Calculated properties

r2SCAN+SOC predicts that Cd4SbAsI2 (I-4) has a mixing energy relative to Cd2AsI and Cd2SbI in the I-42d structure of 1.800 meV/atom.